Calculated properties

NiScTeO6 (space group P42nm) was studied in r²SCAN+U and HSE06, where its high-frequency dielectric constant ε_∞ equals 5.24, its lattice contribution to the static dielectric constant equals 8.01, its refractive index (RI) equals 2.29, its double refraction equals 0.365, its below-gap reflectance equals 0.154 and its electronic polarizability equals 13.9 Å³ per formula unit.

Within hybrid DFT (HSE06), anti-CdCl2-type cesium monoxide is found to have a high-frequency dielectric constant ε_∞ of 3.63, a refractive index (RI) of 1.90, a double refraction of 0.070, a below-gap reflectance of 0.097 and an electronic polarizability of 10.7 Å³ per formula unit.

LaIn(AsO₄)₂ (space group I4̄, no. 82) was studied in DFT (r2SCAN), where its high-frequency dielectric constant ε_∞ equals 4.02, its lattice contribution to the static dielectric constant equals 13.5, its refractive index (RI) equals 2.01, its double refraction equals 0.038, its below-gap reflectance equals 0.112 and its electronic polarizability equals 17.4 Å³ per formula unit.

Within r²SCAN+U and HSE06, Cs2VF6 (space group Cmcm) is found to have a high-frequency dielectric constant ε_∞ of 2.33, a lattice contribution to the static dielectric constant of 4.62, a refractive index (RI) of 1.53, a double refraction of 0.019, a below-gap reflectance of 0.043 and an electronic polarizability of 12.1 Å³ per formula unit.

Within hybrid DFT (HSE06), CdGaAsS (space group R3m, no. 160) is found to have a high-frequency dielectric constant ε_∞ of 7.84, a refractive index (RI) of 2.80, a double refraction of 0.133, a below-gap reflectance of 0.224 and an electronic polarizability of 15.9 Å³ per formula unit.

Y2(SeO3)3 (space group P-1) was studied in hybrid DFT (HSE06), where its high-frequency dielectric constant ε_∞ equals 3.17, its refractive index (RI) equals 1.78, its double refraction equals 0.130, its below-gap reflectance equals 0.079 and its electronic polarizability equals 21.5 Å³ per formula unit.

Within DFT (r2SCAN), alpha-osmium tetraphosphide is found to have a high-frequency dielectric constant ε_∞ of 15.1, a lattice contribution to the static dielectric constant of 4.55, a refractive index (RI) of 3.88, a double refraction of 0.171, a below-gap reflectance of 0.348 and an electronic polarizability of 15.3 Å³ per formula unit.

BiGeF₅ (space group P1, no. 1) was studied in hybrid DFT (HSE06), where its high-frequency dielectric constant ε_∞ equals 2.83, its refractive index (RI) equals 1.68, its double refraction equals 0.038, its below-gap reflectance equals 0.065 and its electronic polarizability equals 10.2 Å³ per formula unit.

Within DFT (r2SCAN), normal spinel dilithium tetrachlorozincate is found to have a high-frequency dielectric constant ε_∞ of 2.97, a lattice contribution to the static dielectric constant of 5.07, a refractive index (RI) of 1.72, a double refraction of 0.000, a below-gap reflectance of 0.071 and an electronic polarizability of 13.0 Å³ per formula unit.

CuGa₄AlTe₈ (space group P4̄2m, no. 111) was studied in r²SCAN and r²SCAN+rVV10, where its high-frequency dielectric constant ε_∞ equals 10.2, its lattice contribution to the static dielectric constant equals 2.49, its refractive index (RI) equals 3.20, its double refraction equals 0.054, its below-gap reflectance equals 0.274 and its electronic polarizability equals 75.2 Å³ per formula unit.

La₃NbO₇ (space group Cmcm, no. 63) was studied in hybrid DFT (HSE06), where its high-frequency dielectric constant ε_∞ equals 4.36, its refractive index (RI) equals 2.09, its double refraction equals 0.021, its below-gap reflectance equals 0.124 and its electronic polarizability equals 20.8 Å³ per formula unit.

Ba₂MnPtO₆ (space group P3̄m1, no. 164) was studied in hybrid DFT (HSE06), where its high-frequency dielectric constant ε_∞ equals 4.57, its refractive index (RI) equals 2.14, its double refraction equals 0.533, its below-gap reflectance equals 0.131 and its electronic polarizability equals 18.8 Å³ per formula unit.